{"formula": "IF", "sg": "Cmcm", "xc": "HSE06+D3", "remark": "without LO-TO splitting", "highest-frequency Γ mode without LO–TO splitting [cm-1]": 501}
{"formula": "Li2LuBiTe4", "sg": "P2/m", "xc": "AM05", "remark": "doubtful", "conduction-band effective mass [m_e]": 0.23}
{"formula": "Al2Sn4O11", "sg": "P-1, no. 2", "xc": "HSE06+D3(BJ)", "remark": "without LO-TO splitting", "highest-frequency Γ mode without LO–TO splitting [cm-1]": 1039}
{"formula": "ZrCu2Cd", "sg": "Fm-3m, no. 225", "xc": "hybrid DFT (HSE06)", "electronic DOS in a window of about ±0.2 eV centered on the Fermi energy [states/eV per atom]": 0.268, "average electron speed at the Fermi level [10⁵ m/s]": 6.575}
{"formula": "Pb2SnSe2Te", "sg": "P-3m1, no. 164", "xc": "SevenNet-0 (machine-learned potential)", "remark": "without LO-TO splitting", "highest-frequency Γ mode without LO–TO splitting [cm-1]": 139}
{"formula": "SnWS3Se", "sg": "P3m1", "xc": "hybrid DFT (HSE06)", "calculated band gap E_g [eV]": 0.0}
{"formula": "NbRhIr2", "sg": "P4/mmm, no. 123", "case": "using the NbRhCo2 cell parameters", "xc": "hybrid DFT (HSE06)", "lowest zone-center optical phonon frequency (negative if imaginary) [cm-1]": 194.8}
{"formula": "Ba2SrMg", "sg": "P4/mmm, no. 123", "case": "using the Ba2SrZn cell parameters", "xc": "DFT-PBEsol", "resistivity ρ at 300 K [μΩ·cm]": 85}